Simulation summary

compound, space group, system, theory, remark, result
hexagonal ordered TiSe0.5S0.5(11-20) slab, P-6m2, 9.8 Å film, GGA-PBEsol, -, density of states within about 0.2 eV of the Fermi energy 0.822 states/eV per atom
ordered Zr0.5Ti0.5Si, -, "(100) slab, about 7 Å thick (on the ordered crystal's own axes), with Ta for the outermost Ti", r²SCAN, "doubtful: the average over energy may be far from the value at the Fermi level itself, and can even change the other way", density of states within about 0.2 eV of the Fermi energy 0.579 states/eV per atom
tetragonal ZnNiCaP2(100) slab, I-4m2, 5.8 Å film, GGA-PBE, -, density of states within about 0.2 eV of the Fermi energy 0.453 states/eV per atom
NiIrGe, P4/nmm, "(001) surface, 6.1 Å film", GGA-PBE, -, density of states within about 0.2 eV of the Fermi energy 1.108 states/eV per atom
tetragonal VTiO4(100) slab, P-42_1m, 4.6 Å film, GGA-PBEsol, -, density of states within about 0.2 eV of the Fermi energy 0.380 states/eV per atom; spin polarization near the Fermi level 93.20 %; largest local magnetic moment (spin contribution) 0.855 μ_B
CoNiSi2, Pmc21, "(010) surface, 23.0 Å film", rev-vdW-DF2, -, density of states within about 0.2 eV of the Fermi energy 0.391 states/eV per atom
elemental potassium, -, "(0001) slab, about 8 Å thick, with Na for the outermost K", PBE+SOC, -, density of states within about 0.2 eV of the Fermi energy 0.815 states/eV per atom
orthorhombic NiPdGe(100) slab, Pmn2_1, 7.8 Å film, GGA-PBEsol, -, density of states within about 0.2 eV of the Fermi energy 0.640 states/eV per atom
BeHg2Zn, P21, -, GGA-PBEsol, -, density of states within about 0.2 eV of the Fermi energy 0.276 states/eV per atom
cubic indium metal(111) slab, Im-3m, 8.8 Å film, GGA-PBEsol, doubtful, density of states within about 0.2 eV of the Fermi energy 0.432 states/eV per atom
monoclinic GaInNSb, Cm, "atomically thin sheet, 2 layers", GGA-PBEsol, -, density of states within about 0.2 eV of the Fermi energy 0.258 states/eV per atom
omega-phase titanium(0001) slab, -, 7.5 Å film, GGA-PBEsol, -, density of states within about 0.2 eV of the Fermi energy 1.538 states/eV per atom